Calculated properties

formula  space group  theory  shear modulus (Hill average) [GPa]  Young's modulus (Hill average) [GPa]  elastic constant C11 [GPa]  elastic constant C12 [GPa]  elastic constant C13 [GPa]  elastic constant C33 [GPa]
YAu2Ga2  P4/nmm  SevenNet-0 (machine-learned potential)  6.97  20.41  92.51  89.72  90.77  129.2